Simulation summary

Calculations on Ta3MoW2B6 (space group C2) with r2SCAN meta-GGA yield an average distance from Mo to its 7 nearest neighbors of 2.388 Å and an average distance from W to its 7 nearest neighbors of 2.385 Å.